PBEsol+DMFT predicts that CsPdO6Br (P312) has a highest long-lived on-site d-electron moment in the paramagnetic (PM) phase of 0.023 Bohr magnetons and a largest unscreened (instantaneous) d-shell local moment of 1.124 Bohr magnetons. PBEsol+DMFT gives the calcium cadmium copper oxide CaCdCu₄O₆ (No. 25) (biaxial ε∥ = -0.5%, (001) plane) a highest long-lived on-site d-electron moment in the paramagnetic (PM) phase of 0.833 Bohr magnetons and a largest unscreened (instantaneous) d-shell local moment of 0.935 Bohr magnetons.